DFT results

In5GaN6 (space group P31m, trigonal); DFT (PBEsol) (remark: doubtful: it includes the strain energy of another functional's geometry); enthalpy of formation: -0.2 eV/atom